SrThAsP (space group #109) by r²SCAN+rVV10 -> computed band gap Eg 0.44 eV
MgBeMn2Ga3AlMo3O16 (10-12) (space group #156) by DFT-r2SCAN (remark: may be polar) -> surface energy per unit area 1.40 J m⁻²